[r2SCAN] Cs2KNpF6 (R-3m): net magnetic moment = 0.40 μB/atom